| Compound | Space group | Theory | Result |
|---|---|---|---|
| Li12Mn2O9 (lithium manganese oxide) | P1 | r2SCAN+U | density of states effective mass for electrons 8.0 m₀; conduction band effective density of states Nc at 300 K 5.7e+20 per cm³; energy of the next same-spin conduction band above the lowest conduction band 0.13 eV; energy separation to the opposite-spin conduction band minimum 1.82 eV; effective mass of a hole (m*h) 15 m₀; density of states effective mass of holes 8.0 m₀ |
| La6CTe5 | C2/m | r2SCAN+rVV10 | ε1 at 633 nm 4.9; optical dielectric constant (imaginary part, 633 nm) 3.7 |
| RbCaMn2Cl8 | P-3 | HSE06 | largest unsigned sphere-projected magnetic moment among manganese sites 4.04 μ_B |
| Ti-Rh-Au compound Ti2RhAu6 | C2/m | r2SCAN | μ_Ti 0.05 μ_B |
| C10H18N2NiO8 | P21/c | r2SCAN+rVV10 | Nv at 300 K 9.4e+19 per cm³; energy separation to the next valence band of the same spin 0.06 eV; energy offset to the valence-band maximum of the other spin channel 0.32 eV |
| LaSnOSe2 | P4/nmm | r2SCAN+rVV10 | hyperbolic bandwidth 0.78 eV; avg. Im ε_inter for λ from 800 to 2500 nm 2.7 |
| Ca2IrAgN (calcium iridium silver nitride) | P4/mmm | r2SCAN | Ca 3d contribution to N(EF) in states per eV per Ca atom 0.34; Ir 5d contribution to N(EF) in states per eV per Ir atom 0.38; Ag 4d contribution to N(EF) in states per eV per Ag atom 0.021; N 2p contribution to N(EF) in states per eV per N atom 0.21 |
| MgVB3 (magnesium vanadium boride) | Cmcm | r2SCAN | minimum B–B interatomic distance 1.70 Å; shortest V–B distance 2.28 Å; shortest Mg–B distance 2.36 Å |